Simulation summary

[DFT (r2SCAN)] Ga3 Ni1 Y4 (space group Pmm2): electric field gradient Vzz at Ni = -3.61 ×10²¹ V/m², EFG asymmetry (Ni) = 0.18, absolute value of eQV_zz/h at the nickel nucleus = 14.1 MHz, position of the highest-frequency peak in the nickel NQR spectrum = 7.11 MHz